Computed values

crystal	symmetry	system	theory	remark	result
D022 NbAl3	I4/mmm, #139	-	PBE	-	density of states N(E) averaged over approximately EF ± 0.2 eV 0.136 states/eV per atom; orientationally averaged unscreened plasma frequency 1.610 eV; ωp (basal plane) 1.559 eV; ħω_p,c 1.707 eV; direction-averaged ρλ 72.61 10⁻¹⁶ Ω m²; basal-plane ρλ 79.31 10⁻¹⁶ Ω m²
Nb4CN3	P-3m1, #164	-2.4% biaxial (11-20) strain at constant perpendicular cell length	PBEsol	-	density of states N(E) averaged over approximately EF ± 0.2 eV 0.285 states/eV per atom; strain-induced change in total energy 33.41 meV/atom; average of the two in-plane principal stresses (tension taken as positive) -21.86 GPa
strontium mercury silicide (SrHg2Si2)	I4/mmm, #139	-	PBE+D3(BJ)	-	density of states N(E) averaged over approximately EF ± 0.2 eV 0.203 states/eV per atom
MgCu2-type Au2Na	-	lattice parameters set to Au2Bi values	PBE	-	density of states N(E) averaged over approximately EF ± 0.2 eV 0.269 states/eV per atom
MoReS2Se2	P-6m2	+1% biaxial strain in the (0001) plane	r2SCAN+rVV10	-	density of states N(E) averaged over approximately EF ± 0.2 eV 0.547 states/eV per atom
intermetallic Fe2PtPd	P4/mmm, #123	-	optB86b-vdW	-	density of states N(E) averaged over approximately EF ± 0.2 eV 0.640 states/eV per atom; mean carrier speed at the Fermi energy 4.134 10⁵ m/s; electron spin polarization in an energy window around EF -50.68 %; maximum atom-resolved spin moment 2.851 Bohr magnetons
intermetallic RuAl2Co	Fm-3m, #225	at p = 5 GPa	AM05	-	density of states N(E) averaged over approximately EF ± 0.2 eV 0.512 states/eV per atom; mean carrier speed at the Fermi energy 4.688 10⁵ m/s
intermetallic HgPb2	I4/mcm, #140	-	WC	-	density of states N(E) averaged over approximately EF ± 0.2 eV 0.465 states/eV per atom
intermetallic CoAg2Cu	Ama2, #40	-2% axial strain in the [010] direction	PBE	-	density of states N(E) averaged over approximately EF ± 0.2 eV 0.721 states/eV per atom; electron spin polarization in an energy window around EF -57.63 %; maximum atom-resolved spin moment 1.569 Bohr magnetons
CuGaSeTe	-	atomically thin sheet	WC	-	density of states N(E) averaged over approximately EF ± 0.2 eV 0.524 states/eV per atom
Pb2Si3C2Ge3	R3m, #160	lattice parameters set to Sn2Si3C2Ge3 values	SCAN	-	density of states N(E) averaged over approximately EF ± 0.2 eV 0.184 states/eV per atom
Mo2Nb2Se3Te5	-	atomically thin sheet	PBE	-	density of states N(E) averaged over approximately EF ± 0.2 eV 0.441 states/eV per atom
hcp Ru	P63/mmc	-	WC	doubtful	density of states N(E) averaged over approximately EF ± 0.2 eV 0.785 states/eV per atom
zirconium titanium platinum silicide (Zr2TiPtSi4)	Pm, #6	-	r2SCAN	-	density of states N(E) averaged over approximately EF ± 0.2 eV 0.379 states/eV per atom
CoNiGe4	R-3m	+1% uniaxial strain along [0001], other dimensions held	LDA	-	density of states N(E) averaged over approximately EF ± 0.2 eV 0.325 states/eV per atom; strain-induced change in total energy 0.962 meV/atom; stress along the uniaxial loading direction (positive for tension) 1.899 GPa
In2Ga2N3Sb	P3m1, #156	-	r2SCAN+rVV10	-	density of states N(E) averaged over approximately EF ± 0.2 eV 0.142 states/eV per atom